According to r2SCAN, O5 Y4 (space group P-1, triclinic) has a cell volume per atom of 16.7 A^3/atom. According to r2SCAN+U, F11 K3 Li2 Ti2 (space group Pmma, orthorhombic) has a cell volume per atom of 12.8 A^3/atom.